Relaxed structures from a DFT study of interstitial H in amorphous In-Sn oxide (In:Sn = 9:1)

They can include metastable forms and reference structures, such as a clean host or a free molecule. Learned potentials proposed many of the starting structures, and made any amorphous part.

A periodic cell (HIn54O93Sn6, charge +1), relaxed in r2SCAN:
154
Lattice="12.5471 0 0 0 12.5471 0 0 0 12.5471" pbc="T T T"
In 4.876 4.644 0.201
Sn 10.811 5.018 0.255
O 11.61 0.095 0.431
O 2.09 11.217 0.38
In 3.765 1.629 0.586
O 12.324 3.701 0.88
O 1.628 1.422 1.03
O 6.997 4.786 1.109
O 7.849 1.749 1.234
O 11.892 6.537 1.22
O 9.332 11.175 1.262
In 5.025 11.276 1.31
O 12.099 9.739 1.435
O 6.41 7.874 1.488
O 9.366 7.928 1.505
Sn 1.582 9.51 1.485
O 3.754 9.503 1.455
In 1.279 5.954 1.622
In 7.955 9.469 1.583
O 4.776 3.126 1.71
In 11.984 1.873 1.791
O 4.078 5.869 1.755
O 9.708 4.868 1.937
In 8.054 6.316 2.047
Sn 11.184 11.486 2.145
O 4.067 0.287 2.316
O 2.002 7.761 2.39
O 6.779 11.133 2.35
In 8.229 0.213 2.543
In 6.835 3.152 2.47
In 4.538 7.828 2.584
In 11.139 8.036 2.578
In 2.072 0.014 2.805
O 10.283 0.741 2.789
O 0.071 0.162 3.134
O 1.691 10.516 3.207
In 3.786 4.531 3.364
O 1.635 5.253 3.545
O 11.951 2.908 3.61
O 6.635 1.422 3.74
O 10.889 10.257 3.696
O 8.19 9.304 3.772
O 2.916 2.644 3.922
In 10.294 4.314 3.876
O 8.253 3.679 4.023
O 7.243 6.4 4.067
O 10.176 6.636 4.069
O 12.504 8.117 4.239
In 4.589 1.198 4.268
O 5.494 3.987 4.442
O 3.893 6.743 4.374
O 4.977 9.2 4.356
In 1.876 7.248 4.54
In 6.7 10.552 4.468
O 8.452 12.17 4.592
In 0.271 10.245 4.721
O 2.773 12.426 4.815
In 11.586 1.12 4.876
In 1.118 3.662 4.852
In 8.601 7.734 5.023
In 7.976 1.604 5.445
Sn 7.168 4.824 5.374
O 5.421 11.885 5.371
O 11.683 4.697 5.523
In 9.79 10.821 5.493
O 9.973 2.224 5.629
In 3.725 10.582 5.615
In 11.485 6.832 5.741
O 1.931 9.454 5.819
O 11.715 11.739 5.833
In 4.946 7.506 6.032
O 10.258 8.79 6.022
O 0.63 2.023 6.057
O 2.704 4.507 6.132
O 4.49 1.659 6.342
O 8.968 5.138 6.34
O 0.94 6.826 6.415
O 7.79 10.347 6.399
In 4.588 3.722 6.542
In 2.413 0.974 6.593
O 6.98 3.161 6.59
O 5.707 5.644 6.699
H 7.691 11.259 6.74
O 7.655 7.559 6.87
In 10.566 3.708 7.038
O 5.109 9.363 7.098
O 7.555 0.618 7.284
In 5.523 0.007 7.471
O 3.336 7.393 7.529
O 3.512 11.811 7.459
In 1.337 8.503 7.641
O 10.861 6.857 7.8
In 2.15 5.531 7.854
O 9.849 11.098 7.929
O 0.943 0.196 8.082
In 10.318 8.951 8.112
In 7.08 9.143 8.117
O 2.604 2.402 8.25
In 8.714 6.163 8.18
O 11.093 2.074 8.268
O 0.358 4.466 8.351
O 12.212 9.647 8.409
In 0.587 2.339 8.56
In 11.71 11.855 8.563
In 6.935 2.874 8.688
O 5.024 3.686 8.656
In 4.137 8.831 8.947
O 6.83 11.083 8.88
O 10.162 4.611 8.989
In 8.545 12.474 9.027
O 7.42 4.989 9.33
In 5.39 5.736 9.319
O 0.985 6.968 9.277
O 8.802 8.151 9.314
O 2.124 9.474 9.302
In 2.362 11.668 9.261
O 5.576 1.013 9.401
Sn 11.789 5.857 9.389
O 5.974 7.847 9.404
O 3.323 5.506 9.638
O 8.353 1.986 9.841
In 3.904 2.268 9.874
O 4.152 10.75 9.996
O 10.43 0.244 10.098
In 10.429 2.559 10.211
O 0.433 11.379 10.396
O 11.296 7.55 10.492
In 0.054 9.301 10.598
O 2.762 0.616 10.749
O 0.158 2.12 10.732
In 5.876 11.681 10.684
In 2.3 6.828 10.941
O 3.975 8.044 11.094
O 12.078 4.946 11.152
O 10.572 9.873 11.2
O 7.927 12.218 11.217
Sn 9.539 8.128 11.302
O 6.213 3.277 11.375
O 5.891 5.97 11.449
In 7.782 4.718 11.513
O 3.349 3.177 11.726
In 0.949 0.26 11.845
In 1.164 3.622 11.802
In 6.021 8.05 11.806
In 3.337 9.905 11.762
In 9.924 11.722 11.825
In 7.229 1.566 11.851
O 9.626 3.541 11.866
O 9.258 6.206 11.896
O 7.898 8.995 11.954
O 1.473 8.626 12.059
O 5.525 10.165 12.151
O 5.357 0.409 12.398
O 2.099 5.403 12.401

A periodic cell (HIn54O93Sn6, charge +1), relaxed in HSE06:
154
Lattice="12.5471 0 0 0 12.5471 0 0 0 12.5471" pbc="T T T"
In 4.916 4.642 0.222
Sn 10.814 5.014 0.256
O 11.614 0.075 0.418
O 2.092 11.2 0.363
In 3.764 1.642 0.601
O 12.296 3.657 0.854
O 1.646 1.395 1.028
O 7.011 4.779 1.132
O 7.82 1.726 1.245
O 11.899 6.508 1.246
O 9.332 11.161 1.252
In 5.037 11.284 1.304
O 12.111 9.724 1.424
O 6.393 7.886 1.507
Sn 1.585 9.512 1.468
O 3.755 9.515 1.453
In 1.297 5.968 1.617
O 9.34 7.907 1.616
In 7.962 9.453 1.616
O 4.797 3.126 1.704
In 11.977 1.855 1.792
O 4.079 5.864 1.756
O 9.722 4.865 1.938
In 8.058 6.296 2.071
Sn 11.193 11.473 2.119
O 4.063 0.279 2.312
O 2.001 7.77 2.377
O 6.779 11.12 2.354
In 8.235 0.196 2.537
In 6.847 3.14 2.487
In 4.525 7.845 2.582
In 11.152 8.021 2.582
O 10.286 0.716 2.76
In 2.072 12.541 2.797
O 0.071 0.165 3.102
O 1.668 10.514 3.188
In 3.801 4.54 3.362
O 1.637 5.251 3.536
O 11.939 2.901 3.607
O 10.888 10.229 3.646
O 6.623 1.432 3.763
O 8.182 9.324 3.818
O 2.938 2.676 3.917
In 10.305 4.321 3.87
O 8.265 3.681 4.031
O 7.283 6.387 4.081
O 10.196 6.617 4.105
O 12.507 8.105 4.235
In 4.577 1.198 4.269
O 5.503 4.008 4.444
O 3.875 6.766 4.363
O 4.958 9.213 4.364
In 1.862 7.234 4.526
In 6.681 10.555 4.484
O 8.441 12.171 4.569
In 0.257 10.228 4.7
In 1.134 3.652 4.844
O 2.775 12.438 4.804
In 11.586 1.115 4.866
In 8.619 7.731 5.022
Sn 7.174 4.816 5.38
In 9.772 10.799 5.417
O 5.403 11.883 5.375
In 7.971 1.59 5.455
O 11.68 4.677 5.536
O 9.967 2.183 5.648
In 3.711 10.589 5.615
In 11.496 6.814 5.755
O 1.911 9.484 5.823
O 11.68 11.72 5.75
O 0.643 2.007 6.021
In 4.905 7.502 6.033
O 10.278 8.805 6.001
O 2.706 4.504 6.156
O 4.473 1.673 6.333
O 8.953 5.109 6.367
O 0.946 6.84 6.409
O 7.803 10.372 6.405
In 4.596 3.732 6.542
In 2.401 0.967 6.593
O 6.973 3.152 6.605
O 5.719 5.66 6.668
H 7.709 11.287 6.74
O 7.725 7.576 6.887
In 10.538 3.697 7.028
O 5.114 9.343 7.095
O 7.546 0.56 7.254
In 5.51 0.037 7.458
O 3.322 7.409 7.521
O 3.509 11.822 7.452
In 1.331 8.514 7.635
O 10.875 6.873 7.799
In 2.157 5.551 7.859
O 9.868 11.105 7.972
O 0.91 0.185 8.084
In 10.312 8.969 8.074
In 7.072 9.147 8.101
In 8.732 6.168 8.18
O 11.105 2.119 8.284
O 2.593 2.366 8.255
O 0.406 4.477 8.404
O 12.205 9.628 8.432
In 0.588 2.342 8.579
In 11.707 11.835 8.636
In 6.923 2.919 8.71
O 5.014 3.704 8.664
In 4.139 8.834 8.944
O 6.837 11.072 8.898
O 10.176 4.639 8.972
In 8.534 12.473 9.017
In 2.354 11.664 9.246
O 7.424 5.017 9.343
O 0.989 6.983 9.288
O 8.818 8.163 9.302
O 2.14 9.488 9.267
O 5.563 1.021 9.389
In 5.399 5.751 9.357
Sn 11.801 5.862 9.39
O 5.968 7.854 9.396
O 3.342 5.554 9.627
O 8.346 1.986 9.8
In 3.886 2.253 9.87
O 4.146 10.751 9.997
O 10.413 0.261 10.116
In 10.412 2.562 10.206
O 0.432 11.361 10.41
O 11.296 7.541 10.502
In 0.041 9.286 10.603
O 2.741 0.603 10.718
O 0.17 2.123 10.734
In 5.867 11.687 10.672
In 2.31 6.838 10.94
O 3.982 8.055 11.102
O 12.062 4.95 11.156
O 10.562 9.866 11.208
O 7.918 12.24 11.215
Sn 9.531 8.127 11.254
O 6.256 3.294 11.384
In 7.801 4.74 11.524
O 5.903 5.983 11.475
O 3.349 3.169 11.722
In 0.958 0.254 11.842
In 1.147 3.629 11.797
O 9.622 3.559 11.845
In 6.017 8.063 11.835
In 3.344 9.912 11.757
In 9.91 11.713 11.82
In 7.212 1.564 11.86
O 9.269 6.226 11.92
O 1.479 8.631 12.042
O 7.912 8.948 11.993
O 5.526 10.18 12.147
O 5.339 0.417 12.386
O 2.065 5.41 12.387

A periodic cell (HIn54O93Sn6, charge -1), relaxed in r2SCAN:
154
Lattice="12.5471 0 0 0 12.5471 0 0 0 12.5471" pbc="T T T"
In 4.922 4.662 0.189
Sn 10.793 4.909 0.334
O 11.597 0.044 0.43
O 2.087 11.227 0.411
In 3.768 1.647 0.566
O 12.33 3.641 0.923
O 1.631 1.425 1.006
O 6.987 4.828 1.166
O 9.294 11.188 1.232
O 7.791 1.744 1.256
O 11.871 6.46 1.285
O 9.433 7.952 1.319
In 5.033 11.301 1.264
O 6.399 7.838 1.401
O 3.764 9.523 1.427
Sn 1.575 9.505 1.483
In 7.903 9.48 1.453
O 12.091 9.713 1.469
In 1.293 5.969 1.596
O 4.745 3.15 1.709
O 4.019 5.881 1.685
In 11.963 1.817 1.797
O 9.707 4.841 2.04
In 8.082 6.361 2.095
Sn 11.133 11.453 2.147
O 4.052 0.292 2.288
O 6.761 11.175 2.324
O 2.019 7.763 2.373
In 6.807 3.185 2.491
In 4.547 7.833 2.528
In 8.203 0.226 2.571
In 11.093 8.011 2.589
In 2.06 12.507 2.748
O 10.265 0.731 2.784
O 0.062 0.125 3.092
O 1.693 10.478 3.222
In 3.779 4.546 3.325
O 1.633 5.246 3.517
O 8.091 9.183 3.511
O 11.97 2.869 3.618
O 10.793 10.253 3.716
O 6.595 1.463 3.753
O 2.93 2.667 3.923
In 10.282 4.256 3.958
O 8.225 3.689 4.05
O 7.267 6.504 4.137
O 10.09 6.73 4.097
In 4.562 1.17 4.25
O 12.493 8.091 4.199
O 3.865 6.731 4.311
O 4.925 9.198 4.302
O 5.506 4.115 4.404
In 6.729 10.518 4.428
In 1.849 7.236 4.523
O 8.424 12.23 4.626
In 0.207 10.2 4.698
In 1.134 3.657 4.834
O 2.754 12.44 4.776
In 11.608 1.103 4.876
In 8.581 7.97 5.113
O 5.41 11.86 5.324
In 7.968 1.688 5.436
Sn 7.205 4.924 5.39
O 11.713 4.716 5.509
O 10.003 2.262 5.595
In 3.687 10.581 5.565
In 9.758 10.913 5.64
In 11.432 6.857 5.76
O 1.882 9.455 5.822
O 11.786 11.744 5.768
In 4.854 7.515 5.975
O 0.634 2.037 6.065
O 2.715 4.517 6.125
O 10.409 8.827 6.114
O 7.872 9.937 6.077
O 4.474 1.66 6.315
O 9.038 5.025 6.372
O 0.915 6.822 6.391
O 6.889 3.268 6.524
In 4.62 3.738 6.488
In 2.405 0.965 6.585
O 5.705 5.735 6.731
O 7.91 7.464 7.044
O 5.092 9.354 7.033
In 10.667 3.685 7.064
O 7.479 0.929 7.368
O 3.501 11.803 7.424
In 5.539 12.536 7.405
O 3.284 7.413 7.479
In 1.213 8.505 7.632
O 9.862 11.504 7.695
In 2.136 5.537 7.841
O 10.955 6.795 7.856
In 7.093 9.226 7.939
O 0.932 0.168 8.074
O 2.59 2.379 8.246
In 10.117 8.787 8.227
O 11.107 2.027 8.288
In 8.772 5.982 8.27
O 0.367 4.442 8.391
O 12.033 9.589 8.497
In 0.591 2.306 8.599
In 6.913 2.768 8.608
O 5.016 3.667 8.614
In 11.691 11.834 8.572
O 6.707 11.203 8.712
H 8.703 9.764 8.841
In 4.121 8.82 8.889
O 10.216 4.513 9.039
In 8.518 12.496 8.958
In 5.449 5.732 9.223
O 2.09 9.471 9.229
In 2.353 11.656 9.241
O 7.405 4.819 9.338
O 0.999 6.94 9.273
O 6.009 7.904 9.323
O 5.519 1.019 9.397
Sn 11.796 5.839 9.482
O 3.376 5.537 9.586
O 9.051 7.529 9.661
O 8.33 1.977 9.891
In 3.891 2.284 9.861
O 4.118 10.722 9.983
O 10.41 0.195 10.116
In 10.425 2.526 10.239
O 0.439 11.346 10.398
In 0.033 9.272 10.627
In 5.836 11.707 10.611
O 2.749 0.605 10.736
O 0.155 2.055 10.752
O 11.502 7.416 10.828
In 2.339 6.823 10.907
O 4.002 8.045 11.041
O 11.995 4.766 11.17
O 7.886 12.167 11.158
O 10.58 9.783 11.262
O 5.927 5.959 11.382
O 6.183 3.252 11.483
In 7.783 4.655 11.508
Sn 9.649 7.97 11.539
O 3.324 3.19 11.71
In 6.089 8.05 11.658
In 0.937 0.228 11.844
In 7.257 1.537 11.847
In 1.145 3.567 11.828
In 3.362 9.888 11.771
In 9.885 11.639 11.787
O 9.602 3.41 11.947
O 7.944 8.979 11.891
O 9.248 6.046 12.077
O 1.528 8.647 12.064
O 5.554 10.174 12.106
O 2.008 5.408 12.339
O 5.339 0.409 12.369

A periodic cell (HIn54O93Sn6, charge -1), relaxed in HSE06:
154
Lattice="12.5471 0 0 0 12.5471 0 0 0 12.5471" pbc="T T T"
In 4.979 4.676 0.228
Sn 10.805 4.904 0.333
O 11.602 0.025 0.424
O 2.08 11.205 0.385
In 3.769 1.665 0.591
O 12.313 3.6 0.896
O 1.649 1.389 1.008
O 7.012 4.828 1.199
O 9.296 11.174 1.227
O 7.771 1.717 1.264
O 11.886 6.438 1.295
In 5.044 11.308 1.259
O 6.381 7.849 1.414
O 9.42 7.924 1.361
O 3.762 9.537 1.426
Sn 1.573 9.507 1.467
In 7.911 9.461 1.477
O 12.096 9.7 1.476
In 1.309 5.979 1.591
O 4.766 3.156 1.708
O 4.037 5.882 1.699
In 11.966 1.796 1.794
O 9.733 4.841 2.042
In 8.1 6.35 2.125
Sn 11.135 11.444 2.137
O 4.05 0.286 2.29
O 6.762 11.17 2.326
O 2.018 7.771 2.356
In 6.825 3.171 2.501
In 4.542 7.856 2.531
In 8.212 0.208 2.573
In 11.103 7.994 2.585
In 2.062 12.493 2.748
O 10.268 0.715 2.757
O 0.063 0.128 3.072
O 1.671 10.48 3.201
In 3.797 4.559 3.33
O 1.64 5.247 3.509
O 8.063 9.18 3.529
O 11.972 2.862 3.611
O 10.788 10.251 3.697
O 6.588 1.474 3.773
O 2.952 2.695 3.92
In 10.293 4.238 3.948
O 8.235 3.693 4.056
O 7.309 6.492 4.149
O 10.107 6.737 4.113
O 12.499 8.088 4.189
In 4.558 1.169 4.257
O 3.85 6.761 4.31
O 4.911 9.212 4.312
O 5.509 4.136 4.415
In 6.718 10.515 4.439
In 1.838 7.23 4.508
O 8.425 12.237 4.623
In 0.194 10.192 4.678
In 1.155 3.65 4.824
O 2.764 12.447 4.77
In 11.616 1.105 4.87
In 8.597 7.979 5.115
O 5.407 11.855 5.339
In 7.964 1.682 5.444
Sn 7.206 4.918 5.393
O 11.697 4.705 5.511
O 10.001 2.247 5.593
In 3.681 10.585 5.569
In 9.757 10.923 5.644
O 11.773 11.743 5.715
In 11.439 6.852 5.759
O 1.864 9.486 5.823
O 0.652 2.029 6.032
In 4.828 7.512 5.985
O 2.719 4.515 6.146
O 10.422 8.836 6.104
O 7.876 9.945 6.075
O 4.461 1.667 6.313
O 9.013 5.006 6.403
O 0.916 6.839 6.381
O 6.881 3.267 6.526
In 4.626 3.741 6.493
In 2.398 0.958 6.588
O 5.718 5.751 6.714
O 5.099 9.336 7.039
In 10.639 3.684 7.054
O 7.969 7.488 7.058
O 7.457 0.937 7.37
O 3.496 11.809 7.419
In 5.529 12.541 7.406
O 3.27 7.43 7.472
In 1.21 8.517 7.623
O 9.872 11.57 7.678
In 2.14 5.557 7.841
O 10.968 6.787 7.849
In 7.098 9.226 7.934
O 0.904 0.161 8.072
O 2.576 2.35 8.249
In 10.117 8.757 8.202
O 11.113 2.066 8.294
In 8.772 5.978 8.28
O 0.41 4.45 8.433
O 12.018 9.58 8.506
In 0.589 2.306 8.611
In 6.899 2.772 8.607
O 5.011 3.668 8.624
In 11.68 11.817 8.604
O 6.707 11.205 8.711
H 8.737 9.788 8.801
In 4.121 8.818 8.89
In 8.507 12.503 8.948
O 10.231 4.529 9.032
O 2.097 9.481 9.198
In 2.338 11.644 9.223
O 7.403 4.824 9.348
In 5.456 5.731 9.255
O 1.002 6.951 9.279
O 6 7.903 9.323
O 5.503 1.018 9.399
Sn 11.81 5.839 9.478
O 3.391 5.579 9.57
O 9.044 7.535 9.652
O 8.316 1.98 9.881
In 3.867 2.259 9.857
O 4.11 10.716 9.981
O 10.39 0.194 10.124
In 10.409 2.525 10.229
O 0.423 11.333 10.399
In 0.013 9.267 10.63
In 5.824 11.707 10.601
O 2.719 0.581 10.697
O 0.157 2.062 10.751
O 11.485 7.421 10.805
In 2.342 6.826 10.906
O 3.999 8.051 11.049
O 12.006 4.794 11.179
O 7.872 12.178 11.154
O 10.567 9.772 11.289
O 5.942 5.968 11.404
O 6.218 3.27 11.521
In 7.806 4.661 11.51
Sn 9.638 7.962 11.518
O 3.308 3.161 11.701
In 6.076 8.057 11.681
In 0.941 0.221 11.836
In 1.138 3.575 11.818
In 3.362 9.891 11.767
In 9.872 11.631 11.787
In 7.234 1.529 11.854
O 9.613 3.426 11.927
O 7.941 8.943 11.922
O 1.522 8.649 12.048
O 9.269 6.047 12.075
O 5.544 10.186 12.1
O 2.003 5.412 12.335
O 5.316 0.416 12.361

A periodic cell (HIn54O93Sn6, charge +1), relaxed in r2SCAN:
154
Lattice="12.5471 0 0 0 12.5471 0 0 0 12.5471" pbc="T T T"
In 4.931 4.646 0.201
Sn 10.805 5.009 0.261
O 11.593 0.106 0.449
In 3.792 1.656 0.53
O 2.054 11.274 0.485
O 12.318 3.715 0.914
O 1.619 1.486 0.974
O 7.024 4.839 1.143
O 11.883 6.559 1.192
O 9.308 11.201 1.25
O 7.853 1.743 1.262
O 9.401 7.943 1.296
In 5.062 11.332 1.285
O 6.401 7.863 1.428
Sn 1.586 9.526 1.538
In 7.926 9.493 1.463
O 3.76 9.574 1.471
In 1.261 5.979 1.597
O 12.111 9.757 1.551
O 4.797 3.121 1.716
O 4.09 5.889 1.706
In 11.95 1.877 1.794
O 9.705 4.943 1.959
In 8.035 6.395 2.133
Sn 11.132 11.491 2.177
O 4.054 0.334 2.258
O 2.055 7.767 2.373
O 6.774 11.151 2.365
In 6.856 3.182 2.469
In 4.528 7.844 2.525
In 8.206 0.215 2.59
In 11.065 8.014 2.559
In 2.046 12.523 2.644
O 10.259 0.737 2.838
O 0.07 0.141 3.11
O 1.752 10.498 3.319
In 3.787 4.635 3.368
O 1.582 5.296 3.528
O 8.106 9.13 3.536
O 11.917 2.904 3.614
O 6.593 1.424 3.755
O 2.876 2.779 3.844
O 10.77 10.305 3.758
In 10.274 4.342 3.889
O 8.245 3.7 4.03
In 4.515 1.441 4.122
O 10.088 6.696 4.087
O 7.217 6.476 4.168
O 12.48 8.084 4.162
O 3.86 6.709 4.315
O 4.892 9.154 4.346
O 5.49 4.016 4.426
In 1.847 7.254 4.513
In 6.791 10.476 4.456
O 2.817 0.041 4.669
In 0.129 10.187 4.729
O 8.377 12.16 4.657
In 1.108 3.684 4.831
In 11.591 1.11 4.871
In 8.585 7.911 5.141
In 3.498 10.665 5.229
Sn 7.19 4.872 5.407
In 7.94 1.627 5.459
O 11.697 4.704 5.511
O 9.959 2.165 5.648
O 5.423 11.527 5.575
In 11.475 6.832 5.73
In 9.726 10.881 5.688
O 1.845 9.486 5.798
In 4.92 7.464 5.943
O 11.696 11.761 5.885
O 0.659 2.021 6.024
O 2.731 4.514 6.119
O 10.466 8.793 6.062
O 4.519 1.613 6.249
O 7.921 9.843 6.171
O 9.025 5.006 6.37
O 0.949 6.855 6.403
O 6.913 3.205 6.547
In 2.433 0.951 6.571
In 4.603 3.687 6.556
H 5.436 10.084 6.618
O 5.661 5.657 6.735
In 10.611 3.648 7.027
O 7.765 7.343 6.986
O 5.313 9.254 7.134
O 7.516 0.833 7.402
O 3.466 11.75 7.382
In 5.524 12.519 7.445
O 3.363 7.508 7.456
In 1.358 8.538 7.636
In 2.187 5.573 7.819
O 10.921 6.787 7.828
O 9.83 11.057 7.942
O 0.961 0.206 8.081
In 7.292 9.074 8.126
O 2.657 2.37 8.218
In 8.826 6.046 8.239
In 10.407 8.871 8.157
O 11.143 2.027 8.267
O 0.438 4.457 8.37
O 12.249 9.68 8.438
In 11.715 11.873 8.523
In 0.637 2.338 8.57
In 6.978 2.768 8.628
O 5.075 3.627 8.664
O 6.851 11.043 8.805
O 10.253 4.535 9.017
In 4.17 8.802 8.99
In 8.536 12.443 9.009
In 5.488 5.705 9.249
In 2.382 11.657 9.234
O 7.475 4.888 9.332
O 1.04 6.96 9.268
O 2.152 9.452 9.323
O 5.553 0.94 9.392
Sn 11.855 5.832 9.419
O 6.014 7.86 9.393
O 8.895 8.127 9.374
O 3.415 5.594 9.552
O 8.366 1.968 9.903
In 3.929 2.24 9.867
O 4.165 10.731 9.993
O 10.438 0.208 10.072
In 10.448 2.54 10.212
O 0.469 11.386 10.398
O 11.359 7.557 10.502
In 0.09 9.316 10.622
In 5.909 11.647 10.649
O 0.168 2.118 10.733
O 2.776 0.598 10.754
In 2.353 6.818 10.927
O 3.996 8.059 11.124
O 12.105 4.926 11.178
O 7.938 12.179 11.2
O 10.64 9.853 11.315
O 5.932 5.945 11.405
Sn 9.609 8.106 11.412
O 6.22 3.253 11.458
In 7.803 4.679 11.522
O 3.357 3.2 11.69
In 6.056 8.026 11.745
In 0.935 0.276 11.83
In 1.172 3.598 11.847
O 9.313 6.143 11.797
In 3.349 9.929 11.798
In 9.941 11.716 11.816
In 7.266 1.54 11.864
O 9.652 3.493 11.907
O 7.905 9.015 11.873
O 1.514 8.679 12.1
O 5.544 10.168 12.153
O 5.381 0.41 12.364
O 2.095 5.412 12.386

A periodic cell (HIn54O93Sn6, charge +1), relaxed in HSE06:
154
Lattice="12.5471 0 0 0 12.5471 0 0 0 12.5471" pbc="T T T"
In 4.98 4.647 0.23
Sn 10.811 5.008 0.263
O 11.588 0.086 0.439
In 3.791 1.67 0.544
O 2.06 11.257 0.46
O 12.288 3.666 0.882
O 1.638 1.455 0.972
O 7.038 4.83 1.167
O 11.896 6.528 1.218
O 9.308 11.184 1.246
O 7.827 1.715 1.272
In 5.076 11.34 1.279
O 6.38 7.871 1.441
O 9.378 7.915 1.398
Sn 1.589 9.533 1.52
In 7.936 9.471 1.503
O 3.762 9.585 1.465
O 12.122 9.744 1.545
In 1.288 5.998 1.588
O 4.817 3.118 1.712
O 4.086 5.886 1.704
In 11.935 1.856 1.792
O 9.72 4.935 1.958
In 8.044 6.379 2.14
Sn 11.135 11.476 2.16
O 4.053 0.33 2.253
O 2.056 7.781 2.362
O 6.77 11.145 2.375
In 6.872 3.166 2.482
In 4.517 7.861 2.524
In 8.21 0.196 2.592
In 11.081 7.995 2.566
In 2.048 12.515 2.641
O 10.258 0.711 2.819
O 0.07 0.148 3.074
O 1.733 10.504 3.295
In 3.803 4.649 3.369
O 1.583 5.294 3.515
O 11.901 2.901 3.607
O 8.069 9.141 3.575
O 10.769 10.285 3.724
O 6.582 1.429 3.777
O 2.896 2.807 3.84
In 10.286 4.356 3.88
O 8.264 3.69 4.036
In 4.505 1.452 4.118
O 10.12 6.68 4.12
O 7.273 6.456 4.164
O 12.49 8.078 4.159
O 3.846 6.72 4.304
O 5.503 4.034 4.417
O 4.865 9.158 4.363
In 1.836 7.239 4.497
In 6.788 10.486 4.487
O 2.831 0.039 4.662
In 0.124 10.179 4.701
O 8.37 12.159 4.655
In 1.117 3.68 4.82
In 11.592 1.109 4.855
In 8.603 7.913 5.138
In 3.49 10.671 5.242
Sn 7.198 4.865 5.398
In 7.939 1.623 5.467
O 11.697 4.688 5.519
O 5.417 11.491 5.624
O 9.958 2.119 5.675
In 11.488 6.822 5.743
In 9.736 10.885 5.669
O 1.829 9.518 5.801
O 11.692 11.752 5.805
In 4.883 7.468 5.944
O 0.673 2.009 5.981
O 10.482 8.798 6.042
O 2.736 4.513 6.138
O 4.502 1.63 6.238
O 7.945 9.855 6.186
O 9.012 4.977 6.384
O 0.957 6.869 6.396
O 6.905 3.208 6.546
In 2.419 0.956 6.57
In 4.617 3.703 6.551
H 5.423 10.077 6.631
O 5.68 5.677 6.692
In 10.595 3.635 7.013
O 7.827 7.361 6.994
O 5.321 9.24 7.138
O 7.492 0.836 7.404
O 3.452 11.781 7.384
In 5.504 12.544 7.444
O 3.353 7.522 7.451
In 1.356 8.55 7.626
In 2.191 5.587 7.821
O 10.932 6.798 7.829
O 9.857 11.082 7.933
O 0.925 0.202 8.086
In 10.402 8.881 8.117
In 7.286 9.075 8.12
O 2.638 2.348 8.224
In 8.838 6.036 8.225
O 11.151 2.072 8.287
O 0.478 4.466 8.417
O 12.239 9.659 8.461
In 0.634 2.338 8.598
In 6.966 2.777 8.625
In 11.717 11.85 8.598
O 5.071 3.635 8.665
O 6.863 11.041 8.819
O 10.264 4.559 9.002
In 4.173 8.8 8.991
In 8.529 12.446 8.997
In 2.373 11.654 9.221
O 7.478 4.907 9.338
In 5.499 5.708 9.284
O 1.045 6.97 9.277
O 2.165 9.467 9.286
O 5.532 0.943 9.388
Sn 11.866 5.837 9.418
O 6.011 7.86 9.395
O 8.908 8.159 9.359
O 3.434 5.634 9.536
O 8.353 1.975 9.886
In 3.907 2.229 9.861
O 4.161 10.728 9.993
O 10.413 0.211 10.081
In 10.427 2.556 10.205
O 0.46 11.369 10.41
O 11.358 7.547 10.509
In 0.079 9.301 10.629
In 5.9 11.652 10.639
O 2.748 0.587 10.718
O 0.169 2.117 10.74
In 2.365 6.821 10.921
O 3.997 8.067 11.127
O 12.089 4.929 11.178
O 7.926 12.199 11.199
O 10.626 9.845 11.316
O 5.944 5.957 11.428
Sn 9.596 8.107 11.351
O 6.252 3.273 11.481
In 7.82 4.696 11.522
O 3.346 3.184 11.684
In 0.941 0.27 11.828
In 1.155 3.602 11.841
O 9.315 6.168 11.828
In 6.049 8.037 11.77
In 3.355 9.934 11.793
In 9.923 11.705 11.816
In 7.249 1.54 11.871
O 9.646 3.519 11.885
O 7.915 8.973 11.917
O 1.518 8.682 12.084
O 5.542 10.181 12.146
O 5.361 0.417 12.354
O 2.063 5.418 12.367
